Simulation summary

Within transition-state theory on r²SCAN+rVV10, MoO2Cl2 adsorbed on a full inhibitor layer of chlorotrimethylsilane (bound by SiMe3Cl → SiC3H9* + Cl*; 2.0 per nm²) on bare Mo(110) (1.54 nm² cell) (remark: not checked against measurements; the inhibitors move aside, over an unknown barrier; with estimated vibrations) is found to have a Arrhenius activation energy of molecular desorption (400 °C) of 4.04 eV, a log10 of the prefactor of molecular desorption in s⁻¹ (400 °C) of 18.2, a log10 of the rate constant of molecular desorption in s⁻¹ (250 °C) of -20.8, a log10 of the rate constant of molecular desorption in s⁻¹ (400 °C) of -12.1 and a log10 of the rate constant of molecular desorption in s⁻¹ (550 °C) of -6.6.
Within transition-state theory on HSE06-D3(BJ)//r²SCAN+rVV10, SiCl4 adsorbed on clean Si(100)-p(2×2) with buckled dimers (1.18 nm² cell) (remark: not checked against measurements) is found to have a Arrhenius activation energy of molecular desorption (250 °C) of 0.51 eV, a log10 of the rate constant of molecular desorption in s⁻¹ (150 °C) of 9.4, a log10 of the rate constant of molecular desorption in s⁻¹ (250 °C) of 10.6, a log10 of the rate constant of molecular desorption in s⁻¹ (350 °C) of 11.4 and a log10 of the rate constant of molecular desorption in s⁻¹ (450 °C) of 11.9.
Within transition-state theory on HSE06-D3(BJ)//r²SCAN+rVV10, tricarbonyl(trimethylenemethane)ruthenium adsorbed on a full inhibitor layer of bis(dimethylamino)dimethylsilane (bound by SiMe2(NMe2)2 + H* → SiC4H12N* + C2H7N; 2.0 per nm²) on amorphous TiO2 with 4.1 OH per nm² (1.46 nm² cell) (remark: not checked against measurements; one patch of a glass that a learned potential made; with estimated vibrations) is found to have a Arrhenius activation energy of molecular desorption (250 °C) of 0.56 eV, a log10 of the rate constant of molecular desorption in s⁻¹ (150 °C) of 10.9, a log10 of the rate constant of molecular desorption in s⁻¹ (250 °C) of 12.2 and a log10 of the rate constant of molecular desorption in s⁻¹ (350 °C) of 13.0.
Mo(CO)6 adsorbed on a full inhibitor layer of benzotriazole (bound by benzotriazole + OH* → C6H4N3* + H2O; 3.6 per nm²) on amorphous Al2O3 with 7.2 OH per nm² (1.11 nm² cell) was studied in transition-state theory on r²SCAN+rVV10 (remark: not checked against measurements; one patch of a glass that a learned potential made; the slab has a lower form; with estimated vibrations), where its Arrhenius activation energy of molecular desorption (250 °C) equals 0.49 eV, its log10 of the prefactor of molecular desorption in s⁻¹ (250 °C) equals 16.4, its log10 of the rate constant of molecular desorption in s⁻¹ (150 °C) equals 10.5, its log10 of the rate constant of molecular desorption in s⁻¹ (250 °C) equals 11.7 and its log10 of the rate constant of molecular desorption in s⁻¹ (350 °C) equals 12.4.